We ran B2GP-PLYP-D3(BJ)//ωB97X-D3(BJ) on gas-phase SH⁺ formation via e⁻ + Mg(SH)<sub>2</sub> → Mg(SH) + SH⁺ + 2e⁻ (remark: not checked against measurements) and found that its 0 K thermochemical limit for the reaction is 13.77 eV.
When the reaction O-H* + O-SiH2(NHtBu)* → (O)2SiH2* + tBuNH2 (later ligand exchange; following O-H* + SiH2(NHtBu)2 → O-SiH2(NHtBu)* + tBuNH2; the grafted Si is bonded to one O of the surface) on hydroxylated α-Al<sub>2</sub>O<sub>3</sub>(0001) with 15.3 bridging OH/nm² (periodic surface cell, 1.37 nm²) is calculated with r2SCAN+rVV10 (remark: not checked against measurements; the by-product is still bonded), the pre-desorption reaction energy (to adsorbed products) is 0.55 eV.
When the reaction O2* → 2 O* on Mo/Si-terminated tetragonal MoSi2(110) is calculated with harmonic transition-state theory on RPBE//rev-vdW-DF2 (remark: it probably has a faster way to split; the saddle is mainly another motion than the bond's breaking), the log10(k<sub>1</sub>/s⁻¹), forward step, T = 200 °C is 11.1, the log10(k<sub>1</sub>/s⁻¹), forward step, T = 300 °C is 11.4, the log10(k<sub>1</sub>/s⁻¹), forward step, T = 400 °C is 11.6, the lg(k<sub>rev</sub>/s⁻¹) at 300 °C, site-normalised, unit coverages is -22.4 and the log10 of the probability of reaction per surface impingement from the gas at 300 °C is 0.0.
When the reaction HCl(g) → HCl(surface, split or whole) on initially adsorbate-free monoclinic ZrO<sub>2</sub>(-111) after uptake of 10.5 HCl per nm² (1.33 nm^2 surface supercell) is calculated with RPBE//r2SCAN+rVV10 (remark: not checked against measurements; a rebuilt layer, which a real surface needn't reach), the mean differential reaction energy over the range from zero to this coverage is -0.38 eV and the incremental reaction energy, averaged from 6.8 per nm² up to this coverage is 0.13 eV.
We ran HSE06 on r2SCAN geometries on an In atom (with a share of the trapped electrons; neighbours O at 2.14, 2.15 and 2.17 Å; nearest metal Zn at 2.63 Å; 1.3 Å from the defect) at an O vacancy (charge 0; the missing O was bonded to 1 In and 3 Zn; nearest metals In at 1.3 Å, Zn at 1.7 Å, Zn at 2.4 Å, Zn at 2.6 Å and Zn at 3.5 Å) in a-In-Zn-O (cation ratio In:Zn = 1:2) (remark: such values missed their lab check, which had only other elements; a learned potential made the glass; the sign means little, as η is near 1) and found that its indium-115 quadrupolar coupling C_Q is -337 MHz and its quadrupolar asymmetry parameter η<sub>Q</sub> is 0.90.
We ran B2GP-PLYP-D3(BJ)//ωB97X-D3(BJ) on gaseous ZnMe(OSiMe3) (name: methyl(trimethylsiloxo)zinc) (remark: not checked against measurements; the ion is at best metastable) and found that its adiabatic electron affinity (AEA) is -0.10 eV and its vertical detachment energy (VDE) of the anion is 1.06 eV.
We ran harmonic transition-state theory on RPBE//rev-vdW-DF2 on SiCl<sub>3</sub>I* dissociation into SiCl<sub>2</sub>I* and Cl* on the Si-terminated C49-TiSi<sub>2</sub>(021) surface (a < c < b) and found that its log10 of the probability of reaction per surface impingement from the gas at 300 °C is -14.5.
We ran r2SCAN+rVV10 on a surface Si atom (bonded to 3 Co and 2 Si, and to C of the adsorbate; level with the adsorbate-free surface's top heavy atom) beside intact adsorbed CF2 on adsorbate-free CoSi<sub>2</sub>(111) cut to expose an intact Si-Co-Si sandwich layer (coverage = 0.91/nm2) (remark: at best metastable, as a reacted form is lower) and found that its smallest bond length d(Si–Co) is 2.24 Å, its longest Si-Co bond distance is 2.35 Å, its shortest Si–Si bond length is 2.57 Å, its longest Si–Si bond length is 2.62 Å and its surface–adsorbate Si–C bond length is 1.94 Å.
We ran r2SCAN+rVV10 on zinc blende AlN co-doped with 25% Mg and 8.33% Mo on the cation sites (fully relaxed Al<sub>32</sub>Mg<sub>12</sub>Mo<sub>4</sub>N<sub>48</sub> supercell, one special quasi-random structure) and found that its effective number of nearest neighbors of N is 3.7 and its average bond length of N is 1.918 Å.
When an H atom (neighbours Zn at 1.67 Å (which has 4 O), Zn at 1.72 Å (4 O); nearest O at 2.24 and 2.48 Å) with the most spin in its sphere at interstitial H (charge 0; as H on metal; nearest metals Zn at 1.7 Å, Zn at 1.7 Å, Ga at 3.0 Å, Zn at 3.3 Å and In at 3.4 Å) in amorphous InGaZnO<sub>4</sub> with a low mass density of 5.53 g cm⁻³ is calculated with r2SCAN (remark: a learned potential made the glass; the structure isn't a minimum in HSE06; this form is never the stable one in HSE06), the ¹H Fermi contact hyperfine coupling is 598 MHz, the principal hyperfine parameter A<sub>ii</sub> of ¹H (smallest in magnitude) is 596 MHz, the ¹H A-tensor principal value (middle by absolute value) is 597 MHz and the ¹H hyperfine interaction along the principal axis of strongest coupling is 600 MHz.
When the gas-phase ion-pair formation e⁻ + AsCl2(NEtMe) → AsCl2⁻ + NEtMe⁺ (rearranged) + e⁻ is calculated with ωB97M-V//ωB97X-D3(BJ) (remark: not checked against measurements; a ground state's spin is unsure), the 0 K thermochemical limit for the reaction is 5.95 eV.
When the reaction SiH2Cl2 → SiH2Cl* + Cl* (opening one of the surface's Si-Ge bonds) on Cl-terminated Si<sub>0.5</sub>Ge<sub>0.5</sub>(100)-(2×1) (one Cl per dimer atom) (simulation cell cross-section 1.22 nm²) is calculated with ωB97M-V//r2SCAN+rVV10 (remark: not checked against measurements; one random arrangement of the alloy), the adsorbed-product state energy with respect to the isolated reactants is 1.13 eV.
When the reaction Rh(MeCp)(chd)* + O* → Rh(chd)* + cyclo[C(CH3)(O)CHCHCHCH]* on Rh(111) (chd: 1,3-cyclohexadiene) is calculated with r2SCAN+rVV10//rev-vdW-DF2 (remark: the same calculation in rev-vdW-DF2 missed its lab check; the path may rise further; only an estimate, as no saddle converged; the slab's lower magnetic state isn't used), the E<sub>act</sub> vs. separately adsorbed reactants is 0.28 eV.
We ran DD-r2SCAN on a ruthenium substitutional on hafnium in monoclinic hafnium dioxide [P2<sub>1</sub>/c] (total spin moment of 2 μB in the +2 charge state and 3 μB in the +1 charge state) (remark: a lower electronic state was found; such values missed their lab check) and found that its effective vibrational quantum ħΩ at charge +2 along the generalized coordinate Q between charge states +2 and +1 is 31 meV, its Franck–Condon shift d<sub>FC</sub> in charge state +1, from the geometry of charge state +2 is 1.52 eV, its S (q = +1, from the q = +2 geometry) is 56, its effective vibrational quantum ħΩ at charge +1 along the generalized coordinate Q between charge states +2 and +1 is 24 meV and its emission FWHM at 0 K for electron capture in charge state +2 is 0.56 eV.
When *CH<sub>3</sub>NHC → *CH<sub>3</sub>NC + *H on the Al/Co-terminated CoAl(110) facet is calculated with harmonic transition-state theory on rev-vdW-DF2 (remark: this method missed its lab check on barriers), the log10(k<sub>1</sub>/s⁻¹), forward step, T = 200 °C is 0.2, the log10(k<sub>1</sub>/s⁻¹), forward step, T = 300 °C is 2.4, the log10(k<sub>1</sub>/s⁻¹), forward step, T = 400 °C is 4.0 and the lg(k<sub>rev</sub>/s⁻¹) at 300 °C, site-normalised, unit coverages is -0.1.
We ran RPBE ΔSCF on r2SCAN+rVV10 geometries on a C atom (bonded to 3 H and C; one of 2 alike) of intact adsorbed ZnEt2 on bare (111)-oriented aluminum surface (coverage = 0.91/nm2) (remark: its lab check passed, but had no case like this; at best metastable, as a reacted form is lower) and found that its C 1s core-electron binding energy (CEBE) from E<sub>F</sub> on a scale anchored to one measured line is 284.54 eV.